Simulation summary

## the reaction HCHO* → HCO* + H* on Ru(0001) precovered with 1.9 chd per nm², 1.59 nm² cell, chd: 1,3-cyclohexadiene
harmonic transition-state theory on r2SCAN+rVV10//rev-vdW-DF2 results
remark: the same calculation in rev-vdW-DF2 missed its lab check on clean surfaces' barriers; any barrier to entering the layer is left out
base-10 logarithm of the reaction probability per incident gas molecule at 300 °C, if not blocked by the layer: 0.0

## MoOF4* dissociation to MoF4* + O* on C2H5/Mo(110) with 3.6 C2H5 species/nm², 1.12 nm² cell
harmonic transition-state theory on optB88-vdW//rev-vdW-DF2 results
remark: the same calculation in rev-vdW-DF2 missed its lab check on clean surfaces' barriers; may be too fast, as any rise to the separated fragments isn't counted
base-10 logarithm of the reaction probability per incident gas molecule at 300 °C, if not blocked by the layer: 0.0